Simulation summary

When V₃Cr₄ (112̄0) (space group R3m, no. 160) (8.1 Å thick) is calculated with GGA-PBEsol, the work function is 4.82 eV. We ran SOGGA on A15 chromium and found that its density of states within about 0.4 eV of the Fermi level is 0.835 states/eV per atom. When a neutral B monovacancy (VB) in Pd₆Ag₂B (space group Fm3̄m, no. 225) (36-atom cell, chemical potentials of the pure elements) is calculated with GGA-PBEsol (remark: doubtful), the defect formation energy is 1.53 eV. When a neutral Y vacancy (4-fold site) in Y4Ag (space group I4/mmm) (25-atom cell, Ag-rich) is calculated with GGA-PBEsol, the defect formation energy is 1.70 eV. When a neutral Zn-on-Al antisite defect (ZnAl) (site 2 of 2) in ZnAl₂SnO₆ (space group R3, no. 146) (40-atom cell, chemical potentials of the pure elements) is calculated with r²SCAN+D3(BJ)-ATM, the defect formation energy is 6.31 eV. When Ta substituting for Mo (site 3 of 3) in Mo5B2P (space group I4/mcm) (5% Ta) is calculated with r2SCAN meta-GGA, the lattice constant a is 5.982 Å, the lattice constant c is 11.11 Å, the mean distance from the doped site to its 9 nearest neighbours is 2.605 Å and the change in volume per atom is 0.477 %. When Sc₄Ir₂CoNi (space group C2/m, no. 12) is calculated with HSE06 hybrid DFT, the computed band gap is 0.00 eV. We ran GGA-PBEsol on a thin (100)-oriented layer of palladium tetrafluoride (thickness ~12 Å, Cl replacing the outermost F atoms) and found that its ionization energy is 7.87 eV. When Sc₂In₂GaN₅ (space group Immm, no. 71) is calculated with GGA-PBEsol (remark: without LO-TO splitting), the top optical phonon is 613 cm-1. When In₂PAs (112̄0) (space group P6̄m2, no. 187) (3.9 Å thick) is calculated with MS-B86bl, the work function is 5.35 eV. We ran r2SCAN meta-GGA on Cu₄As (space group I4/m, no. 87) (remark: doubtful: it includes the strain energy of another functional's geometry) and found that its energy of formation is 0.05 eV/atom. We ran GGA-PBEsol on FeRhPd (space group P4/nmm, no. 129) and found that its net moment is 1.02 μB/atom.